First-principles data

rev-vdW-DF2 gives Ge2NF (Aem2) a first-shell Ge bond distance (max.) of 2.062 angstrom.
DFT-PBEsol gives germanium carbide (GeC) (Cm) (+1.2% uniaxial strain parallel to [010]) a first-shell Ge bond distance (max.) of 2.551 angstrom and a mean strain normal to the load axis of -0.174 %.